First-principles data

When monoclinic Ni₇Hf₂ (C2/m) is calculated with r2SCAN, the ρλ figure of merit along the worst transport axis is 13.3 ×10⁻¹⁶ Ω m².
We ran r2SCAN on orthorhombic Ni₃P (Cmcm) and found that its mean Bader atomic volume of nickel is 10.3 Å^3 and its mean Bader atomic volume of phosphorus is 11.9 Å^3.
We ran r²SCAN+rVV10 on rhombohedral MgY₃Sr₃Se₈ (R3̄m) and found that its C_abs/V of a small sphere in water (400–700 nm) is 1.1 μm²/μm³ and its C_abs/V of a small sphere in water (700–1350 nm) is 3.0 μm²/μm³.
We ran r²SCAN+rVV10 shifted to the HSE06 gap on Cs2Rb2CdSb2 (R-3m) and found that its n(E ⊥ c) at 589 nm is 2.67 and its nc(589 nm) is 4.01.